Calculated properties

Q: What does mBEEF give for Y$_4$PtSe$_2$S [#10]?
A: The density of states within about 0.4 eV of the Fermi energy is 0.550 states/eV per atom.

Q: What does optB86b-vdW give for Sb substituting for Ge (site 4 of 4) in Ge4SSe3 [P21] (1 in 16) (remark: doubtful: it includes the strain energy of another functional's geometry)?
A: The ΔE$_{sub}$ is 0.7 eV.

Task: estimate the PBEsol+DMFT result for PtNiGe$_2$ [#11].
Answer: highest long-lived on-site d-electron moment in the paramagnetic (PM) phase 0.055 μB, max. d-shell μ$_{inst}$ 0.983 μB and mass enhancement factor 1.129

Q: What does BEEF-vdW give for Na$_2$Li$_2$HfO$_4$ [#12]?
A: The CBM effective mass is 0.58 m₀.